Simulation summary

According to rev-vdW-DF2, the band of the rock of CH2 bonded to two C (mixed with the Si-O stretch of OH bonded to Ir and Si; bend of CH bonded to two C and Ir; the 2nd highest in wavenumber of 5 such; one mode per cell) at the reacting site after the step O-H* + Ir(EtCp)(cod) → O-Ir(cod)* + EtCpH (cod = 1,5-cyclooctadiene) on hydroxylated (101) face of α-cristobalite SiO₂ with 4.9 OH nm⁻² present as single silanols (A_cell = 1.6 nm²) (remark: such values missed their lab check in r2SCAN+rVV10; the product may have lower forms) has a harmonic wavenumber of 826 cm-1.
According to HSE06, a vacant C site next to a F-for-C substitution in 4H-SiC (C h site and C k site, spin polarization 1 μB at q=+2, 0 μB at q=+1, metastable atomic arrangement at q=+2) (remark: it has rearranged away from the named sites; such values missed their lab check) has a PL FWHM (0 K, electron capture, initial charge +2) of 0.36 eV.
According to r²SCAN with semicore states, an In atom (bonded to 5 O at 2.06 to 2.32 Å) in amorphous In-Ga-O with In:Ga = 3:1 (quenched structure 6, no defects) (remark: such values missed their lab check, which had only other elements; a learned potential made the glass) has a ¹¹⁵In quadrupolar coupling constant C_Q of 138 MHz.
According to LAK on r²SCAN geometries, an O atom (bonded to 1 In and 3 Zn; to 2 In and 3 Zn without the defect; 3.33 Å from the defect) at an O vacancy holding two H (charge 0; as two H on metals; the missing O was bonded to 2 In and 2 Zn; nearest metals Zn at 2.1 Å, In at 2.3 Å, In at 2.5 Å, In at 3.0 Å and Zn at 3.3 Å) in amorphous In-Zn-O with In:Zn = 2:1 (remark: such values missed their lab check; a learned potential made the glass; includes a lasting rearrangement of the glass) has a ¹⁷O C_Q of 1.97 MHz.
According to LAK on r²SCAN geometries, a Ga atom (bonded to 4 O; 3.67 Å from the defect) at interstitial H (charge -1; as H on metal; nearest metals Ga at 1.5 Å, Ga at 2.6 Å, Ga at 2.7 Å, In at 2.8 Å and Ga at 3.1 Å) in amorphous In-Ga-O with In:Ga = 1:5 (remark: such values missed their lab check; a learned potential made the glass; usually not the lowest form at this charge; includes a lasting rearrangement of the glass) has a ⁷¹Ga C_Q of 22.8 MHz.
According to ωB97M-V/SMD//B3LYP-D4 with 12 explicit outer waters and a learned potential's vibrations, the aqueous conversion of [Pb(C3H2O4)(OH)(H2O)4]⁻ (pentagonal pyramidal, singlet, ligand bound by 1 carboxyl O) to [Pb(C3H2O4)(OH)(H2O)2]⁻ (seesaw, singlet, ligand bound by 1 carboxyl O) (balanced by liquid water; ligand, in any protonation state: malonate) (remark: not checked against measurements; unsure by about 10 kJ/mol) has a standard Gibbs energy difference (products − reactants) at 25 °C of 15.0 kJ mol⁻¹.
At the harmonic transition-state theory on rev-vdW-DF2 level, the reaction N2H4* → 2 NH2* on Mo(110) precovered with 7.1 CO per nm² (1.12 nm² cell) (remark: this method missed its lab check on clean surfaces' barriers; any barrier to entering the layer is left out) shows a common logarithm of the reaction probability per surface collision from the gas phase at 300 °C, layer blocking not included of 0.0.
According to PBEsol, the band of the wag of SiH2 bonded to Cl and O (mixed with the scissor of SiH2 bonded to Cl and O; one mode per cell) at the reacting site after the step O-H* + SiH2Cl2 → O-SiH2Cl* + HCl on hydroxylated α-Al₂O₃(0001) surface with 15.3 bridging OH groups per nm² (A_cell = 1.4 nm²) (remark: not checked against measurements; the product may have lower forms; rough, from few k-points) has an absolute IR intensity A per cell (E ∥ surface, both directions summed) of 230 km/mol.
According to PBEsol on r²SCAN geometries, gold interstitial in amorphous HfSiO₄ (ε_F = E_g/2, referenced to the VBM) (remark: not checked against measurements; a learned potential made the glass) has a stable charge state q of 1 e.
At the r²SCAN+rVV10//rev-vdW-DF2 level, SiH₃SiHSiH₃ adsorbed on the Si/Ti termination of Ti₅Si₃(0001) (remark: the same calculation in rev-vdW-DF2 missed its lab check; run without spin, with rev-vdW-DF2's change with spin added; the program warned about an electronic state) shows a formation energy referenced to gas-phase SiH₄ and H₂ of -2.90 eV.
According to r2SCAN, an O atom (bonded to 3 In; 3.32 Å from the defect) at interstitial H (charge -1; as H on metal; nearest metals In at 1.9 Å, In at 1.9 Å, In at 2.8 Å, Ga at 3.0 Å and Ga at 3.1 Å) in amorphous In-Ga-Zn oxide (In:Ga:Zn = 2:3:1) (remark: not checked against measurements; a learned potential made the glass; usually not the lowest form at this charge; includes a lasting rearrangement of the glass; without the cell's charged background, about 0.2 eV higher per unit of positive charge; with the core hole its sign may differ) has an initial-state contribution to the O 1s binding energy shift from the average over O atoms in the defect-free film of -0.63 eV and a ΔE_B(O 1s, initial state) with respect to the same site in the defect-free cell of -0.01 eV.
At the r²SCAN+rVV10 level, the tetragonal polymorph of HfO₂ (P42/nmc) with 12.5% of its cation sites taken by Sc and 6.25% by W (zero stress, one Hf₂₆Sc₄W₂O₆₄ special quasirandom structure (SQS)) (remark: not checked against measurements; the tetragonal cell is distorted, and is tetragonal only on average; the atoms moved further after the cell was relaxed, which leaves some stress) shows a shortest pseudocubic lattice parameter of 5.041 Å, an intermediate edge length of the pseudocubic cell of 5.065 Å and a largest of the three pseudocubic cell lengths of 5.176 Å.
At the r²SCAN+rVV10 level, a free-standing (110) film of 3 cation layers cut from monoclinic (P21/c) ZrO2 (bare) (remark: not checked against measurements; it may have no barrier to the lower form; only metastable) shows an energy relative to the most stable structure found for this film of 104 meV per cation.
At the PBEsol level, antipolar orthorhombic (Pbca) HfO2 with In on 6.25% of the cation sites and compensating vacancies on 1.56% of the O sites (clamped to the polar phase's (001) plane at +2% biaxial strain, in its own lowest orientation, one quasi-random Hf30In2O63 cell) (remark: not checked against measurements) shows an energy relative to the polar orthorhombic Pca2_1 film of -19.1 meV per formula unit.
According to r2SCAN, an O atom (bonded to 4 In; 3.04 Å from the defect) (the higher in shift of 2 such) at an O vacancy holding one H (charge +1; as H on metal; the missing O was bonded to 4 In; nearest metals In at 2.0 Å, In at 2.4 Å, In at 2.5 Å, In at 2.6 Å and In at 3.4 Å) in amorphous In₂O₃ (a-In₂O₃) (remark: not checked against measurements; a learned potential made the glass; without the cell's charged background, about 0.2 eV higher per unit of positive charge; with the core hole its sign may differ) has an initial-state contribution to the O 1s binding energy shift from the average over O atoms in the defect-free film of 0.09 eV and a ΔE_B(O 1s, initial state) with respect to the same site in the defect-free cell of 0.01 eV.
According to r²SCAN+rVV10, perovskite BaTiO3 with 1 Mg for Ti and 1 W for Ti in 8 formula units (lowest arrangement found, stress-free, space group Cm) (remark: not checked against measurements) has an O character of the VBM of 0.98, a titanium character of the conduction-band-edge states of 0.55, a tungsten character of the conduction-band-edge states of 0.30 and an oxygen character of the conduction-band-edge states of 0.14.
According to DD-PBE0 on HSE06 geometries, a Se substitutional next to a Sb substitutional in Si (charge 0, spin 1/2, about C3v symmetry, nucleus: Si with 4 Si at 2.35 to 2.36 Å, 3.86 Å from the atom with the most spin, mean of 3 alike) (remark: probably depends on the cell's size) has a Voronoi atomic spin population ρ of 0.010 electrons.
At the RPBE on r²SCAN geometries level, Nb on Pd's site in amorphous Pd80Si20 (mean over sites) (remark: the same calculation in r2SCAN missed its lab check; a learned potential made the glass; other atoms move most in some hops; some hops differ from the host atom's; some hops end in hardly any well; sites were chosen for an easy hop of the host's atom) shows a relative activation energy for vacancy hopping vs Pd (barrier difference less binding) of 0.17 eV.
According to DD-PBE0 on r²SCAN geometries, zinc interstitial in amorphous Ga₂O₃ (defect charge +2, E_F at mid-gap, mean over cells (lowest-energy site in each)) (remark: not checked against measurements; a learned potential made the glass) has an insertion energy relative to an isolated Zn atom of -4.18 eV.
At the r2SCAN level, a H interstitial defect next to a Ti-for-Hf substitution in ferroelectric orthorhombic HfO₂ (charge +1, C1 symmetry, local vibrational mode: the 2nd highest of 3, a bend or wag of H across its bond to O) shows a ¹⁶O → ¹⁸O isotope shift of the harmonic frequency for an O atom 0.98 Å from the defect H atom of -2.5 cm-1.
According to HSE06, a Be interstitial defect next to a Li-for-Ga substitution in GaN (charge +1, spin 1/2, about Cs symmetry, nucleus: Be with 3 N at 1.62 to 1.75 Å and 1 Li at 1.93 Å, part of the defect, 3.0 Å from the atom with the most spin) has a ⁹Be Fermi contact parameter of 0.27 MHz, a ⁹Be anisotropic hyperfine parameter b (A∥ = a + 2b) of -0.32 MHz, an e²qQ/h (⁹Be) of 2.18 MHz, a η of 0.46, a Voronoi atomic spin population ρ of -0.002 electrons and a p-orbital spin population in the atom's PAW sphere of -0.002 electrons.
According to r2SCAN, Ba on B's site in zinc-blende BP in F-43m (remark: this charge state isn't settled) has a Bader charge on Ba for defect charge state q = +2 of 1.16 e.
At the PBEsol level, Hf₀.₅Zr₀.₅O₂:(La,Ta) in the polar Pca2₁ phase, on 6.25% and 6.25% of cation sites respectively ((001) film with ε_xx = ε_yy = -2% in the film plane, one Hf₁₄Zr₁₄La₂Ta₂O₆₄ SQS supercell, homogeneous reversal via space group Pbcm, O atoms traversing the cation planes) (remark: the same calculation in r2SCAN+rVV10 missed its lab check; real films switch at far lower fields) shows a forward intrinsic coercive field (maximum-slope estimate from the switching path) of 16.4 MV/cm and an ideal coercive field from the steepest point of the switching energy profile, backward of 15.2 MV/cm.
According to DD-RSH-CAM, a Li-for-Zn substitution in Zn₄SeS₃ in P4̄3m (ordered alloy) has a shortest Li–S bond length, q = +1 of 2.22 Å, a lithium displacement from the lattice site in the +1 charge state of 0.52 Å, a shortest Li–S bond length, q = -1 of 2.34 Å and a lithium displacement from the lattice site in the -1 charge state of 0.06 Å.